Computed values

- FeNi2InC (P4/mmm), neutral C vacancy, 30-atom cell, from the pure elements: DFT-PBEsol (remark: not the ground state; doubtful) formation energy 0.20 eV
- AuIr$_{2}$Zn$_{3}$ (Cmmm), neutral Zn on the Ir site, 24-atom supercell, elemental reference states: DFT-PBEsol formation energy 0.37 eV
- As$_{3}$K$_{2}$ (Fmmm), neutral vacancy on the As sublattice (site 1 of 2), 30-atom supercell, K-rich conditions: vdW-DF-cx (remark: doubtful: it includes the strain energy of another functional's geometry) formation energy 0.33 eV
- BaCoFeP$_{2}$ (I$\bar{4}$m2), neutral Co on the Fe site, 25-atom supercell, elemental reference states: DFT (r2SCAN) formation energy -0.18 eV
- AlGa$_{2}$N$_{4}$Sc (Amm2), neutral Ga on the Al site, 32-atom supercell, elemental reference states: DFT-PBEsol formation energy 1.64 eV
- GeLi$_{2}$PbSe$_{4}$ (I$\bar{4}$2m), neutral Ge on the Li site, 32-atom supercell, elemental reference states: DFT (LDA) (remark: doubtful: it includes the strain energy of another functional's geometry) formation energy 2.93 eV
- HfMg$_{2}$Pt$_{3}$ (P$\bar{3}$m1), neutral vacancy on the Mg sublattice (next to 3 Hf, 3 Mg and 8 Pt), 36-atom supercell, elemental reference states: DFT-PBEsol formation energy 2.52 eV
- AlMg$_{14}$Sn (P312), neutral vacancy on the Mg sublattice (next to 1 Al, 10 Mg and 1 Sn), 48-atom supercell, elemental reference states: LAK (remark: doubtful: it includes the strain energy of another functional's geometry) formation energy 0.73 eV